First-principles data

MoSiC2(11-20) surface in No. 186, thickness t = 4.7 Å
functional: PET-OMat-S (machine-learned potential)
surface energy: 1.88 J/m²

Ti2CrN3(001) surface in No. 71, thickness t = 17.5 Å
functional: PET-OMat-S (machine-learned potential)
surface energy: 2.35 J/m²

KCoMnAs2(100) surface in No. 119, thickness t = 5.7 Å
functional: DFT (PBEsol)
surface energy: 1.07 J/m²

CrCS in Pmn21, (100) surface, 7.2 Å film
functional: DFT (PBEsol)
remark: doubtful
surface energy: 1.05 J/m²

alpha-PbO2-type germanium dioxide(100) surface, thickness t = 4.3 Å
functional: DFT-LDA
remark: doubtful: it includes the strain energy of another functional's geometry
surface energy: 1.61 J/m²

ordered Ge0.5Sn0.5O2(001) surface in No. 14, thickness t = 7.7 Å
functional: DFT (PBE)
surface energy: 1.23 J/m²

ordered Ga0.5Al0.5N(100) surface in No. 31, thickness t = 4.7 Å
functional: PET-MAD-S 1.6 (machine-learned potential)
surface energy: 2.27 J/m²

Al4GeO8(001) surface in No. 12, thickness t = 22.8 Å
functional: DFT-LDA
remark: doubtful: it includes the strain energy of another functional's geometry
surface energy: 1.89 J/m²